Sr2Au2Zn intermetallic [Immm, orthorhombic] by DFT (r2SCAN) -> principal EFG component V_zz at the Au site 22.4 ×10²¹ V/m², (V_xx − V_yy)/V_zz at the Au site 0.01
zinc-blende GeSi [F-43m], Ta on Ge's site by DD-RSH-CAM -> (1+/0) donor level above the valence band 0.16 eV, (1+/0) donor level below the conduction band 0.85 eV, (0/1-) acceptor level above the valence band 0.52 eV, (0/1-) acceptor level below the conduction band 0.49 eV
Y2WO6 (yttrium oxytungstate) [P2_12_12_1, orthorhombic], antisite W on the Y sublattice, site 4a at 0.02 0.1 0.47 by r2SCAN with HSE06 band edges -> (0/1-) acceptor level above the valence band 4.31 eV, (0/1-) acceptor level below the conduction band 0.68 eV, (1-/2-) double acceptor level above the valence band 4.37 eV, (1-/2-) double acceptor level below the conduction band 0.62 eV, (2-/3-) triple acceptor level above the valence band 4.55 eV, (2-/3-) triple acceptor level below the conduction band 0.43 eV
Cr3Ni4Rh4 intermetallic [Immm, orthorhombic] by DFT (r2SCAN) -> Bader volume averaged over Cr sites 9.9 Å³, Bader volume averaged over Ni sites 11.2 Å³, Bader volume averaged over Rh sites 15.5 Å³